tetragonal CoNi$_{3}$Al$_{8}$ [P4/mmm]
functional: LDA
DOS within ~0.4 eV of E$_{F}$: 0.483 states/eV per atom